First-principles data

With G0W0@ωB97X-D3(BJ)//ωB97X-D3(BJ), we obtain for gaseous Fe(OAc)3 (name: tris(acetato)iron) (remark: not checked against measurements) a binding energy of occupied level 19, counted from the highest, with levels of like energy grouped of 16.9 eV, a binding energy of occupied level 20, counted from the highest, with levels of like energy grouped of 17.1 eV, a binding energy of occupied level 21, counted from the highest, with levels of like energy grouped of 17.4 eV, a binding energy of occupied level 22, counted from the highest, with levels of like energy grouped of 18.5 eV, a binding energy of occupied level 23, counted from the highest, with levels of like energy grouped of 18.5 eV and a binding energy of occupied level 24, counted from the highest, with levels of like energy grouped of 18.9 eV. With G0W0@ωB97X-D3(BJ)//ωB97X-D3(BJ), we obtain for gaseous IrCp(NMe3) (name: (cyclopentadienyl)(trimethylamine)iridium) (remark: not checked against measurements) a binding energy of occupied level 19, counted from the highest, with levels of like energy grouped of 17.4 eV, a binding energy of occupied level 20, counted from the highest, with levels of like energy grouped of 20.5 eV, a binding energy of occupied level 21, counted from the highest, with levels of like energy grouped of 21.9 eV, a binding energy of occupied level 22, counted from the highest, with levels of like energy grouped of 23.5 eV, a binding energy of occupied level 23, counted from the highest, with levels of like energy grouped of 26.3 eV and a binding energy of occupied level 24, counted from the highest, with levels of like energy grouped of 29.4 eV. Calculations on gaseous NiCl2(NCMe) (name: (acetonitrile)dichloronickel) with G0W0@ωB97X-D3(BJ)//ωB97X-D3(BJ) (remark: not checked against measurements) yield a binding energy of occupied level 19, counted from the highest, with levels of like energy grouped of 14.3 eV, a binding energy of occupied level 20, counted from the highest, with levels of like energy grouped of 14.4 eV, a binding energy of occupied level 21, counted from the highest, with levels of like energy grouped of 14.4 eV, a binding energy of occupied level 22, counted from the highest, with levels of like energy grouped of 14.7 eV, a binding energy of occupied level 23, counted from the highest, with levels of like energy grouped of 14.8 eV and a binding energy of occupied level 24, counted from the highest, with levels of like energy grouped of 16.7 eV. Calculations on gaseous Ru(EtCp)Me(CO)2 (name: dicarbonyl(ethylcyclopentadienyl)(methyl)ruthenium) with G0W0@ωB97X-D3(BJ)//ωB97X-D3(BJ) (remark: not checked against measurements) yield a binding energy of occupied level 19, counted from the highest, with levels of like energy grouped of 17.2 eV, a binding energy of occupied level 20, counted from the highest, with levels of like energy grouped of 18.1 eV, a binding energy of occupied level 21, counted from the highest, with levels of like energy grouped of 18.4 eV, a binding energy of occupied level 22, counted from the highest, with levels of like energy grouped of 18.5 eV, a binding energy of occupied level 23, counted from the highest, with levels of like energy grouped of 20.9 eV and a binding energy of occupied level 24, counted from the highest, with levels of like energy grouped of 22.8 eV. With G0W0@ωB97X-D3(BJ)//ωB97X-D3(BJ), we obtain for gaseous FeCpEt(CO)2 (name: dicarbonyl(cyclopentadienyl)(ethyl)iron) (remark: not checked against measurements) a binding energy of occupied level 19, counted from the highest, with levels of like energy grouped of 18.5 eV, a binding energy of occupied level 20, counted from the highest, with levels of like energy grouped of 18.7 eV, a binding energy of occupied level 21, counted from the highest, with levels of like energy grouped of 19.5 eV, a binding energy of occupied level 22, counted from the highest, with levels of like energy grouped of 23.1 eV, a binding energy of occupied level 23, counted from the highest, with levels of like energy grouped of 27.6 eV and a binding energy of occupied level 24, counted from the highest, with levels of like energy grouped of 34.3 eV. With G0W0@ωB97X-D3(BJ)//ωB97X-D3(BJ), we obtain for gaseous Si(NEtMe)(OMe)3 (name: (ethylmethylamino)trimethoxysilane) a binding energy of occupied level 19, counted from the highest, with levels of like energy grouped of 19.8 eV. Calculations on gaseous RuF2Cl2 (name: dichlorodifluororuthenium) with G0W0@ωB97X-D3(BJ)//ωB97X-D3(BJ) (remark: not checked against measurements; a ground state's spin is unsure) yield a binding energy of occupied level 19, counted from the highest, with levels of like energy grouped of 15.8 eV, a binding energy of occupied level 20, counted from the highest, with levels of like energy grouped of 16.9 eV, a binding energy of occupied level 21, counted from the highest, with levels of like energy grouped of 17.0 eV, a binding energy of occupied level 22, counted from the highest, with levels of like energy grouped of 17.2 eV, a binding energy of occupied level 23, counted from the highest, with levels of like energy grouped of 17.6 eV and a binding energy of occupied level 24, counted from the highest, with levels of like energy grouped of 25.6 eV. With G0W0@ωB97X-D3(BJ)//ωB97X-D3(BJ), we obtain for gaseous Zr(MeCp)(OMe) (name: methoxo(methylcyclopentadienyl)zirconium) (remark: not checked against measurements) a binding energy of occupied level 19, counted from the highest, with levels of like energy grouped of 23.8 eV, a binding energy of occupied level 20, counted from the highest, with levels of like energy grouped of 26.7 eV, a binding energy of occupied level 21, counted from the highest, with levels of like energy grouped of 29.4 eV, a binding energy of occupied level 22, counted from the highest, with levels of like energy grouped of 35.0 eV and a binding energy of occupied level 23, counted from the highest, with levels of like energy grouped of 36.0 eV. Calculations on gaseous W(vtms)(CO)4 (name: tetracarbonyl(vinyltrimethylsilane)tungsten) with G0W0@ωB97X-D3(BJ)//ωB97X-D3(BJ) (remark: not checked against measurements) yield a binding energy of occupied level 19, counted from the highest, with levels of like energy grouped of 16.1 eV, a binding energy of occupied level 20, counted from the highest, with levels of like energy grouped of 16.7 eV, a binding energy of occupied level 21, counted from the highest, with levels of like energy grouped of 17.8 eV, a binding energy of occupied level 22, counted from the highest, with levels of like energy grouped of 18.3 eV, a binding energy of occupied level 23, counted from the highest, with levels of like energy grouped of 18.8 eV and a binding energy of occupied level 24, counted from the highest, with levels of like energy grouped of 19.4 eV. Calculations on gaseous Fe(C2H4)(CO)4 (name: tetracarbonyl(ethylene)iron) with G0W0@ωB97X-D3(BJ)//ωB97X-D3(BJ) (remark: not checked against measurements) yield a binding energy of occupied level 19, counted from the highest, with levels of like energy grouped of 19.7 eV, a binding energy of occupied level 20, counted from the highest, with levels of like energy grouped of 24.2 eV and a binding energy of occupied level 21, counted from the highest, with levels of like energy grouped of 34.9 eV. Calculations on gaseous Mo(NtBu)(OH) (name: (tert-butylimido)(hydroxo)molybdenum) with G0W0@ωB97X-D3(BJ)//ωB97X-D3(BJ) (remark: not checked against measurements) yield a binding energy of occupied level 19, counted from the highest, with levels of like energy grouped of 26.6 eV and a binding energy of occupied level 20, counted from the highest, with levels of like energy grouped of 29.6 eV. Calculations on gaseous Co(CO)(NO) (name: carbonyl(nitrosyl)cobalt) with G0W0@ωB97X-D3(BJ)//ωB97X-D3(BJ) (remark: not checked against measurements; spin-contaminated) yield a binding energy of occupied level 19, counted from the highest, with levels of like energy grouped of 22.2 eV, a binding energy of occupied level 20, counted from the highest, with levels of like energy grouped of 34.1 eV and a binding energy of occupied level 21, counted from the highest, with levels of like energy grouped of 35.3 eV. Calculations on gaseous Ru(allyl)2(CO) (name: bis(allyl)(carbonyl)ruthenium) with G0W0@ωB97X-D3(BJ)//ωB97X-D3(BJ) (remark: not checked against measurements) yield a binding energy of occupied level 19, counted from the highest, with levels of like energy grouped of 18.8 eV, a binding energy of occupied level 20, counted from the highest, with levels of like energy grouped of 21.7 eV, a binding energy of occupied level 21, counted from the highest, with levels of like energy grouped of 25.1 eV and a binding energy of occupied level 22, counted from the highest, with levels of like energy grouped of 33.7 eV. Calculations on gaseous IrCl3(OH) (name: trichloro(hydroxo)iridium) with G0W0@ωB97X-D3(BJ)//ωB97X-D3(BJ) (remark: not checked against measurements) yield a binding energy of occupied level 19, counted from the highest, with levels of like energy grouped of 14.6 eV, a binding energy of occupied level 20, counted from the highest, with levels of like energy grouped of 15.0 eV, a binding energy of occupied level 21, counted from the highest, with levels of like energy grouped of 15.1 eV, a binding energy of occupied level 22, counted from the highest, with levels of like energy grouped of 15.5 eV, a binding energy of occupied level 23, counted from the highest, with levels of like energy grouped of 16.0 eV and a binding energy of occupied level 24, counted from the highest, with levels of like energy grouped of 16.2 eV. With G0W0@ωB97X-D3(BJ)//ωB97X-D3(BJ), we obtain for gaseous MoCp(NO) (name: (cyclopentadienyl)(nitrosyl)molybdenum) (remark: not checked against measurements; a ground state's spin is unsure; spin-contaminated) a binding energy of occupied level 19, counted from the highest, with levels of like energy grouped of 27.3 eV and a binding energy of occupied level 20, counted from the highest, with levels of like energy grouped of 33.3 eV. With G0W0@ωB97X-D3(BJ)//ωB97X-D3(BJ), we obtain for gaseous Ga(iPr)2 (name: diisopropylgallium) (remark: not checked against measurements) a binding energy of occupied level 19, counted from the highest, with levels of like energy grouped of 25.4 eV. With G0W0@ωB97X-D3(BJ)//ωB97X-D3(BJ), we obtain for gaseous Ni(O2CH)2 (name: bis(formato)nickel) (remark: not checked against measurements; a ground state's spin is unsure) a binding energy of occupied level 19, counted from the highest, with levels of like energy grouped of 16.9 eV, a binding energy of occupied level 20, counted from the highest, with levels of like energy grouped of 17.1 eV, a binding energy of occupied level 21, counted from the highest, with levels of like energy grouped of 17.4 eV, a binding energy of occupied level 22, counted from the highest, with levels of like energy grouped of 17.5 eV, a binding energy of occupied level 23, counted from the highest, with levels of like energy grouped of 17.6 eV and a binding energy of occupied level 24, counted from the highest, with levels of like energy grouped of 20.8 eV. With G0W0@ωB97X-D3(BJ)//ωB97X-D3(BJ), we obtain for gaseous InEt(hmds) (name: (bis(trimethylsilyl)amido)(ethyl)indium) (remark: not checked against measurements) a binding energy of occupied level 19, counted from the highest, with levels of like energy grouped of 16.1 eV, a binding energy of occupied level 20, counted from the highest, with levels of like energy grouped of 19.8 eV, a binding energy of occupied level 21, counted from the highest, with levels of like energy grouped of 21.8 eV, a binding energy of occupied level 22, counted from the highest, with levels of like energy grouped of 22.1 eV, a binding energy of occupied level 23, counted from the highest, with levels of like energy grouped of 22.8 eV and a binding energy of occupied level 24, counted from the highest, with levels of like energy grouped of 23.2 eV. With G0W0@ωB97X-D3(BJ)//ωB97X-D3(BJ), we obtain for gaseous WF5(NEt2) (name: (diethylamido)pentafluorotungsten) (remark: not checked against measurements) a binding energy of occupied level 19, counted from the highest, with levels of like energy grouped of 17.6 eV, a binding energy of occupied level 20, counted from the highest, with levels of like energy grouped of 17.9 eV, a binding energy of occupied level 21, counted from the highest, with levels of like energy grouped of 18.1 eV, a binding energy of occupied level 22, counted from the highest, with levels of like energy grouped of 20.1 eV, a binding energy of occupied level 23, counted from the highest, with levels of like energy grouped of 21.8 eV and a binding energy of occupied level 24, counted from the highest, with levels of like energy grouped of 23.8 eV.